DFT results

r²SCAN predicts that the lithium carbide LiC$_{6}$ (P6/mmm) has a permittivity at 633 nm (ε1) of -5.1 and a permittivity at 633 nm (ε2) of 0.53.